Simulation summary

Q: What does non-SCC DFTB (tight binding) give for high tridymite (silica) (-2% strain applied along the [1-100] axis)?
A: The strain energy per atom is 3.136 meV per atom and the uniaxial tensile stress (negative in compression) is -3.058 GPa.